Simulation summary

| Compound | Space group | System | Theory | Remark | Vacuum work function [eV] |
|---|---|---|---|---|---|
| Sr<sub>2</sub>InAs<sub>2</sub> (strontium indium arsenide) | Cmc2<sub>1</sub> | (100) surface, 6.5 Å slab | optB88-vdW | - | 2.79 |
| CoPt<sub>3</sub>Ni<sub>3</sub> intermetallic | - | (010)-oriented slab, film thickness ~7 Å, plane indexed on the ordered lattice | r2SCAN | - | 5.05 |
| Zr<sub>2</sub>PtGa<sub>2</sub> intermetallic | P4/mbm | (100) surface, 6.5 Å slab | PBEsol | - | 3.77 |
| TaMoFe<sub>4</sub> intermetallic | - | (10-10)-oriented slab, roughly 8 angstroms thick | v2-sregTM | doubtful | 4.49 |